1. Cd5HgS6 (Cm, no. 8), +1.5% biaxial strain in (001), no Poisson relaxation: PBEsol mean NN distance 2.550 Å, shortest Cd nearest-neighbour distance 2.547 Å, first-shell Cd bond distance (max.) 2.555 Å
2. LaNiAl2 (Cmmm, no. 65), -0.75% (001) biaxial strain: PBEsol lattice parameter along the a axis 4.238 Å, unit-cell edge length b 17.57 Å, lattice constant c 4.216 Å, density 5.321 g/cm³, mean NN distance 2.612 Å, shortest Ni nearest-neighbour distance 2.392 Å
3. TiSeTe, nanosheet: r²SCAN (remark: doubtful) VBM depth below vacuum 5.73 eV
4. TaPBr (P-6m2, no. 187): LDA (remark: doubtful) density of states N(E) averaged over approximately EF ± 0.2 eV 0.297 states/eV per atom
5. Hf3ZrO8 (Cmmm): MACE-MPA-0 (machine-learned potential) cell volume per atom 11.0 Å^3/atom
6. BaPbTi2O6 (Pm, no. 6), -1.5% (001) biaxial strain: PBEsol first-shell Pb bond distance (max.) 2.629 Å, strain perpendicular to the (001) plane 1.039 %
7. MnFe2Ni3 (P4/mmm, no. 123), -0.5% (001) biaxial strain: PBEsol density of states N(E) averaged over approximately EF ± 0.2 eV 1.015 states/eV per atom, electron spin polarization in an energy window around EF 22.48 %, largest atomic spin magnetic moment 2.454 μ_B, energy difference ΔE with respect to the unstrained lattice 0.643 meV atom⁻¹, average in-plane stress (tensile positive) -1.699 GPa
8. Cd3SeTe2 (Cm, no. 8), uniaxial strain ∥ [001]: +1%, transverse dimensions constant: PBE CBM effective mass 0.06 mₑ
9. ordered Sn0.5Ge0.5Si2N4 (Pm, no. 6): GFN1-xTB (tight binding) computed smallest direct gap 1.691 eV
10. ordered In0.5Al0.5As0.25P0.25Sb0.5 (Pmm2, no. 25): PBE cell volume per atom 28.8 Å^3/atom
11. WP (P-6m2): PW91 density of states N(E) averaged over approximately EF ± 0.2 eV 0.399 states/eV per atom, Fermi-surface average of vF 6.579 10⁵ m/s
12. TiCrCo4 (F-43m, no. 216), -1.5% (001) biaxial strain: PBEsol magnetization M 1.07 μ_B/atom
13. SnCdO2 (Cm, no. 8): rev-vdW-DF2 cell volume per atom 15.6 Å^3/atom
14. Na2H2OS (Pm), +1.6% uniaxial strain along [001]: LDA cell volume per atom 13.0 Å^3/atom
15. lithium niobate-type MgTiO3: PBEsol CBM effective mass 1.81 mₑ
16. TaNbO5 (Pm, no. 6), +2.4% biaxial strain in (010), no Poisson relaxation: PBE (remark: doubtful) CBM effective mass 0.78 mₑ